CuHgSCl (space group Pmma); r2SCAN+rVV10; bandgap pressure coefficient αP 89.2 meV/GPa; calculated derivative of the band gap with respect to ln V -4.04 eV; calculated direct-gap volume deformation potential aV -4.13 eV; bulk modulus under hydrostatic loading 45.3 GPa
CdGa2TeSe3 (space group P1); r2SCAN+rVV10; average volume per atom 27 Å³ per atom
Ta6RhPt (space group Pm-3); r2SCAN; electric field gradient Vzz at Ta 14.7 ×10²¹ V/m²; η of the EFG at Ta 0.30; Ta NQCC (absolute value) 1130 MHz; highest Ta NQR frequency 240 MHz; electric field gradient Vzz at Rh 0.00 ×10²¹ V/m²; electric field gradient Vzz at Pt 0.00 ×10²¹ V/m²
YBi2F11 (space group Ibam); r2SCAN; electric field gradient Vzz at Y 5.06 ×10²¹ V/m²; η of the EFG at Y 0.11; electric field gradient Vzz at Bi 7.78 ×10²¹ V/m²; η of the EFG at Bi 0.43; Bi NQCC (absolute value) 79.4 MHz; highest Bi NQR frequency 13.0 MHz